DFT results

[HSE06 (partly with r²SCAN force constants) + T-matrix and Boltzmann transport] 4H-SiC in P63mc, Mo on C's site, 4H polytype, hexagonal (h) C site, neutral, Mo relaxed off the site, like an interstitial beside a vacancy, 1e20 defects/cm³, averaged over directions (remark: the same calculation in r2SCAN missed its lab check; from a small supercell, whose images affect the defect strongly): κ_lat(200 K) = 229 W/m·K, κ_lat(400 K) = 110 W/m·K, κ_lat(600 K) = 77.9 W/m·K
[r²SCAN ΔSCF on r²SCAN+rVV10 geometries] aminated (001)-oriented monoclinic HfO2 with surface densities of 3.8 nm⁻² for bridging NH2 and 3.8 nm⁻² for bridging OH, surface N atom (bonded to H and 2 Hf, and to Hf of the adsorbate; 0.1 Å below the adsorbate-free surface's top heavy atom) beside the adsorbed product of the step N-H* + HfCl4 → N-HfCl3* + HCl, coverage 0.95 per nm² (remark: its lab check passed, but had no case like this; the surface is metastable, as it has a lower form; the product may have lower forms): N 1s binding energy (referenced to the vacuum level of the adsorbate-free surface, calibrated to one measured line) = 400.87 eV
[RPBE at r²SCAN's lattice] α-quartz SiO2 in P3221, trigonal, pair made of Ge incorporated on the Si sublattice and C incorporated on the O sublattice, charge -1, C1 symmetry, local vibrational mode: the only one, an asymmetric Si-C-Ge stretch, in a phonon gap (remark: its lab check passed, but had no case like this): mode frequency (harmonic) = 982 cm^-1
[r²SCAN ΔSCF on r²SCAN+rVV10 geometries] clean Ru(0001), C atom (in C12H10Mo; bonded to H, 2 C and Mo, and to Ru of the surface) of reacted Mo(C6H6)2 (split into C12H10Mo (on Ru) and 2 × H (on Ru)), coverage 0.99 per nm² (remark: its lab check passed, but had no case like this; other products may be lower): Fermi-referenced C 1s XPS binding energy calibrated to a single measured peak = 284.12 eV
[r²SCAN+rVV10] amorphous AlF3, reaction Al* + 3 F* + 3 H(Me2amd)(g) → Al vacancy + Al(Me2amd)3(g) + 3 HF(g) (Me2amd = N,N'-dimethylacetamidinate) at a top Al atom (originally bonded to 5 F), 1.39 nm² cell (remark: this method missed its lab check on which materials etch; one site of one small amorphous model): overall energy of reaction per atom etched = 5.33 eV
[ωB97M-V//ωB97X-D3(BJ)] gas-phase unimolecular decomposition of the WH2Cl3 cation to WHCl3 + H⁺ (remark: not checked against measurements): E_diss at 0 K = 7.25 eV
[rev-vdW-DF2] HF(ads) on Al-terminated CuAl2(001), θ phase (remark: some starts fell apart, so it may be short-lived): nearest surface Al distance from adsorbate F = 2.19 Å, F–H bond length in the adsorbate = 0.99 Å
[detailed balance with unit sticking on RPBE//rev-vdW-DF2] atomic I adsorbed on Ru/Si-terminated CsCl-type RuSi(110) (remark: the same calculation in rev-vdW-DF2 missed its lab check on binding energies): log10(kd/s⁻¹) for desorption at 200 °C = -8.2, log10(kd/s⁻¹) for desorption at 300 °C = -4.3, log10(kd/s⁻¹) for desorption at 400 °C = -1.6
[ωB97M-V//ωB97X-D3(BJ)] gas-phase dissociative electron attachment e⁻ + AuCl(CNMe) → Au(CNMe) + Cl⁻, CNMe: methyl isocyanide (remark: not checked against measurements): thermochemical threshold at 0 K = 1.21 eV
[HSE06-D3(BJ)//r²SCAN+rVV10] OH/H-terminated Si(100)-(2×1) (one of each per dimer, all OH on the same side of the dimer row), reaction O-H* + SiH(NMe2)3 → O-SiH(NMe2)2* + HNMe2 (first ligand exchange), 1.18 nm² cell (remark: r2SCAN+rVV10 missed its lab check on barriers): Ea (from the adsorbed state) = 0.41 eV, transition-state energy relative to the separated reactants = -0.41 eV, back-reaction barrier from the surface-bound products = 1.27 eV, overall energy barrier including desorption (largest rise from any state to a subsequent one) = 0.44 eV
[rev-vdW-DF2] gaseous Zr2(C6H15NSi)2(NMe2)4 (C6H15NSi has SMILES CC(C)(C)[Si](C)(C)[N-2]), from the crystal with space group P21/c, 2 formula units per primitive cell: molecular dipole moment = 0.00 D, lowest harmonic frequency ω_min = 11 cm^-1, mean bond length ⟨d(Zr–N)⟩ = 2.070 Å, mean bridged Zr-Zr distance = 3.101 Å
[binary-encounter-Bethe (BEB) theory on Hartree-Fock orbitals with an ωB97M-V threshold] gaseous AsCl2(NEt2), name: dichloro(diethylamino)arsine (remark: not checked against measurements): total ionization cross section at an incident electron energy of 70 eV = 21.9 Å², total ionization cross section at an incident electron energy of 100 eV = 21.3 Å², total ionization cross section at an incident electron energy of 200 eV = 16.7 Å², total ionization cross section at an incident electron energy of 500 eV = 9.68 Å², total ionization cross section at an incident electron energy of 1000 eV = 5.83 Å²
[r²SCAN-D4/SMD//B3LYP-D4 with 12 explicit outer waters] the aqueous equilibrium [MoF(H2O)5]²⁺ + F⁻ ⇌ [MoF2(H2O)4]⁺ + H2O (remark: the same calculation in ωB97M-V/SMD missed its lab check; the method's mean absolute error on like measurements is 1.9 log units): decadic logarithm of the complexation constant at 25 °C = 2.7
[r²SCAN+rVV10] Mo(110), with half a layer of O in threefold hollows (2×1), N atom (bonded to 2 H and C, and to Mo of the surface) of intact adsorbed BuNH2, coverage 0.89 per nm²: N–H bond length = 1.02 Å, N–C bond length = 1.49 Å, interatomic distance of the N-Mo bond (adsorbate to substrate) = 2.34 Å, perpendicular height above the outermost heavy atom of the adsorbate-free substrate = 1.3 Å
[optB88-vdW//rev-vdW-DF2] HI_ads → H_ads + I_ads on NiSi2(111), Si-terminated (remark: the same calculation in rev-vdW-DF2 missed its lab check): activation energy from the adsorbed reactant = 0.20 eV, saddle-point energy with respect to the gaseous reactant = -0.12 eV
[r2SCAN meta-GGA] Al in Fm-3m, cubic, defect pair of interstitial oxygen and off-center fluorine substituting for aluminum, 108-site supercell, 2.67 Å apart, sharing no host neighbours, F beside 3 Al, O beside 3 Al: change in total relaxation volume on association of the two defects = -1.3 Å3, maximum host-atom displacement = 0.17 Å, F Bader charge = -1.04 e, minimum F-Al distance = 1.94 Å, offset Δr(F) from the lattice site = 1.57 Å, O Bader charge = -1.75 e